First-principles data

Mo (Im-3m), F-H pair (F off-centre on a vacant Mo site and interstitial H), 108-site supercell, 2.33 Å apart, sharing 2 host neighbours, F beside 5 Mo, H beside 4 Mo by r2SCAN meta-GGA → change in the relaxation volume on pairing 0.4 Å³, largest displacement of a host atom 0.17 Å, Bader charge of F -0.79 e, shortest F-Mo distance 2.17 Å, displacement of F off the lattice site 1.08 Å, Bader charge of H -0.52 e
Ru (P63/mmc), Mn-N pair (Mn on Ru's site and interstitial N), 96-site supercell, 3.35 Å apart, sharing 3 host neighbours, N beside 6 Ru by r2SCAN meta-GGA → change in the relaxation volume on pairing -0.1 Å³, largest displacement of a host atom 0.12 Å, Bader charge of Mn 0.69 e, shortest Mn-Ru distance 2.62 Å, displacement of Mn off the lattice site 0.05 Å, Bader charge of N -1.09 e